trigonal RhSn4 [P3121], biaxially strained by -1% in the (11-20) plane; DFT-PBEsol; N(E) within ~0.4 eV of E_F: 0.329 states/eV per atom; strain energy per atom: 2.051 meV/atom; avg. in-plane stress (+ = tension): -1.437 GPa
MoCu3S4 [P-43m]; DFT-PBEsol; N(E) within ~0.4 eV of E_F: 0.773 states/eV per atom; spin polarisation near the Fermi level: 11.54 %; largest atomic spin magnetic moment: 0.230 μB
tetragonal Ge4HfTa4TiZr2 [P4mm], uniaxially strained by +2% along [100]; DFT-PBEsol; N(E) within ~0.4 eV of E_F: 0.532 states/eV per atom; strain energy per atom: 1.333 meV/atom; uniaxial stress (tension positive): 1.122 GPa
orthorhombic AlBaGa6InSr [Imm2], biaxially strained by +2% in the (010) plane; DFT-r2SCAN (remark: doubtful); N(E) within ~0.4 eV of E_F: 0.280 states/eV per atom; strain energy per atom: 5.030 meV/atom
tetragonal FeRu6W [P4/mmm]; DFT-PBEsol (remark: not the ground state); N(E) within ~0.4 eV of E_F: 1.124 states/eV per atom; Hill shear modulus: 159.7 GPa; aggregate Young's modulus Y (VRH): 409.4 GPa; max. Γ phonon freq. (computed cell): 222.8 cm-1; largest atomic spin magnetic moment: 1.760 μB; Hill-averaged Poisson ratio: 0.282
hexagonal Co5Ge3Ni [P63/mcm]; DFT-PBEsol; N(E) within ~0.4 eV of E_F: 1.094 states/eV per atom; spin polarisation near the Fermi level: -16.97 %; largest atomic spin magnetic moment: 0.502 μB
orthorhombic AgMgSe4Zn2 [Ama2]; rev-vdW-DF2; N(E) within ~0.4 eV of E_F: 0.397 states/eV per atom
trigonal Ag2Cu3PdSn6 [P3m1]; MVS; N(E) within ~0.4 eV of E_F: 0.329 states/eV per atom
monoclinic Ag2AsMn2S6 [C2/m], FM state; DFT-r2SCAN; N(E) within ~0.4 eV of E_F: 0.372 states/eV per atom; spin polarisation near the Fermi level: 45.11 %; largest atomic spin magnetic moment: 3.323 μB
cubic AlCo2Si [Fm-3m], AFM, alternating (001) planes; WC; N(E) within ~0.4 eV of E_F: 0.608 states/eV per atom; largest atomic spin magnetic moment: 0.000 μB
Pb2HfNbO6 [P4/mmm], P4/mmm order with 33% unlike pairs; DFT-r2SCAN; N(E) within ~0.4 eV of E_F: 0.343 states/eV per atom; energy difference ΔE with respect to the Fm-3m ordered configuration: -7.263 meV/atom
orthorhombic Al6LaNi3Pt [Amm2], lattice parameters set to LaNi3PtGa6 values; DFT-HSE06; N(E) within ~0.4 eV of E_F: 0.338 states/eV per atom
tetragonal Ir5RuSi4Ta2 [I4/mmm]; HISS; N(E) within ~0.4 eV of E_F: 0.207 states/eV per atom
rhombohedral Al5As3P4Sb2 [R3m]; MGGAC; N(E) within ~0.4 eV of E_F: 0.305 states/eV per atom
monoclinic Mn3Pd7 [C2/m], AFM, alternating (010) planes; DFT (LDA); N(E) within ~0.4 eV of E_F: 0.791 states/eV per atom; largest atomic spin magnetic moment: 3.914 μB
hexagonal AlCr4N3 [P63/mmc]; DFT-PBEsol; N(E) within ~0.4 eV of E_F: 0.928 states/eV per atom; spin polarisation near the Fermi level: 36.80 %; largest atomic spin magnetic moment: 2.063 μB
orthorhombic CaCu2O3 [Pmmn], +3% axial strain along [100] at fixed cross-section; optB88-vdW; N(E) within ~0.4 eV of E_F: 0.316 states/eV per atom; strain energy per atom: 6.588 meV/atom; uniaxial stress (tension positive): 5.361 GPa
orthorhombic Ta3W13 [Amm2], under an applied pressure of 7.5 GPa; DFT-r2SCAN; N(E) within ~0.4 eV of E_F: 0.361 states/eV per atom
tetragonal AuLiMn [I4mm], parallel spin configuration; BLYP; N(E) within ~0.4 eV of E_F: 0.414 states/eV per atom; spin polarisation near the Fermi level: -35.10 %; largest atomic spin magnetic moment: 3.817 μB
trigonal Pt2Sn2Te10Ti [P3m1]; rev-vdW-DF2; N(E) within ~0.4 eV of E_F: 0.538 states/eV per atom
orthorhombic B2FePd [Imma], FM state; DFT (LDA); N(E) within ~0.4 eV of E_F: 0.555 states/eV per atom; spin polarisation near the Fermi level: -38.72 %; largest atomic spin magnetic moment: 0.761 μB
MgIn2SiSn2 [Ibam]; DFT-PBEsol; N(E) within ~0.4 eV of E_F: 0.392 states/eV per atom
rhombohedral BaO8Pd4 [R-3m]; DFT-r2SCAN (remark: doubtful: a missing or small moment may come from starting with too little spin, or none); N(E) within ~0.4 eV of E_F: 0.812 states/eV per atom
orthorhombic CdLa6SiZn4 [Cmmm]; r2SCAN+SOC; N(E) within ~0.4 eV of E_F: 0.833 states/eV per atom